At the DFT-PBEsol level, a neutral P vacancy in rock-salt ScP in Fm-3m (32-atom cell) shows a mean outward shift of the defect site's first shell of neighbours of 0.068 Å and a largest shift of a host atom of 0.068 Å.
According to DFT-PBEsol, a neutral Pd antisite on the Ti site in TiPdSi2 in Pmn2_1 (supercell of 32 atoms) has a mean outward shift of the defect site's first shell of neighbours of -0.009 Å and a largest shift of a host atom of 0.129 Å.
According to DFT-PBEsol, a neutral Al vacancy in Ru2GaAl in P4/mmm (32-atom cell) has a mean outward shift of the defect site's first shell of neighbours of -0.050 Å and a largest shift of a host atom of 0.051 Å.
According to DFT-PBEsol, a neutral Cu antisite on the S site (4-fold site) in copper chromium disulfide (CuCrS2) in R3m (supercell of 28 atoms) has a mean outward shift of the defect site's first shell of neighbours of 0.084 Å and a largest shift of a host atom of 0.180 Å.